Formula & Symmetry & Case & Theory & Result \\
\hline
Heusler TiCo2Al & Fm-3m & Mo substituting for Ti, 1 in 8 & PBEsol & substitution energy 1.70 eV \\
Al$_{4}$NbZr & F-43m & Sc-on-Zr substitution, 1 in every 4 substituted & OFR2 & density of states within about 0.4 eV of the Fermi level 0.380 states/eV per atom \\
GaCaI$_{3}$(110) surface & C2/m & thickness t = 12.9 Å & r²SCAN & surface energy 0.17 J/m² \\
Hf2TiTaN & P4/mmm & Nb substituting for Hf, 1 in 12 & r²SCAN & substitution energy 0.30 eV \\
Al$_{2}$IrRu$_{3}$Ta$_{2}$(110) surface & P4mm & thickness t = 10.8 Å & HSE06 & density of states within about 0.2 eV of the Fermi level 0.254 states/eV per atom \\
PtSeTe & P21/m & - & AM05 & density of states within about 0.2 eV of the Fermi level 0.345 states/eV per atom \\
BaNi2Si & - & (100) film, about 10 Å thick, with Sr for the outermost Ba & HISS+SOC & work function 3.18 eV \\
YFBr2 & P63/mmc & sheet, 1 layer & N12 & electron affinity 3.38 eV \\
Ti$_{3}$SiO$_{8}$ & Cm & neutral Ti vacancy (4-fold site), 36-atom supercell, referenced to the pure elements & MACE-MPA-0 (machine-learned potential) & formation energy 13.24 eV \\
VTi$_{4}$N$_{4}$ & I4/m & - & LDA & density of states within about 0.2 eV of the Fermi level 0.483 states/eV per atom \\
Ga$_{4}$Ti$_{2}$La & - & (100) thin film, approximately 14 Å thick, indexed in the ordered unit cell, with In on the outermost Ga sites & r²SCAN & density of states within about 0.2 eV of the Fermi level 1.015 states/eV per atom \\
LiMnF4 & P21/c & (010) surface, 7.0 Å film & HSEsol & calculated band gap 4.17 eV \\